We ran DFT-HSE06 on an Ag2Ga2Te3S(001) slab (space group C2) (a half layer of Te termination above Ag, from the bulk band edges) and found that its IP is 6.03 eV.
We ran r²SCAN with HSE06 band edges on H_{i} in Sr2RhSbO6 (space group P2_1/c) and found that its (0/+1) donor level below the conduction band is 0.10 eV.
When a NdAu3Al7(10-11) slab (space group R-3c) (a half layer of AuAl termination above Al, Al, AuAl and Nd) is calculated with DFT-r2SCAN, the isotropic surface stress f (tensile positive) is -0.1 N/m.
We ran DFT-HSE06 on a SrYBS4(001) slab (space group P2_1/m) (Sr termination above S, from the bulk band edges) and found that its IP is 3.67 eV.